Calculated properties

compound & space group & case & method & calculated maximum gap around the Fermi energy [eV] & calculated energy gap between occupied and unoccupied states [eV] \\
\hline
AlSeO4F & P-1 & neutral Al vacancy (site 1 of 2), 28-atom cell & DFT-PBEsol & 2.693 & 0.000 \\